First-principles data

| compound | space group | system | theory | result |
|---|---|---|---|---|
| Ga₂TeSe₂ | P1 | +2.4% biaxial strain in the (001) plane, other dimensions held | r2SCAN meta-GGA | calculated smallest direct gap 1.481 eV |
| Tb₃ZrAs₄ | Cmmm | - | PET-OMat-S (machine-learned potential) | volume 23.6 Å³ per atom |